polar orthorhombic (Pca21) Hf0.5Zr0.5O2 with In on 18.8% of the cation sites and compensating vacancies on 4.69% of the O sites, stress-free, one quasi-random Hf13Zr13In6O61 cell, single domain, axis 1 the long one and 3 along the polarization as counted from fluorite; HSE06 (remark: not checked against measurements; the polar phase is strongly distorted; a more distorted form of the stress-free polar phase is lower); elastic constant C11: 334 GPa; elastic constant C22: 389 GPa; elastic constant C33: 374 GPa; elastic constant C23: 129 GPa; elastic constant C13: 98 GPa; elastic constant C12: 129 GPa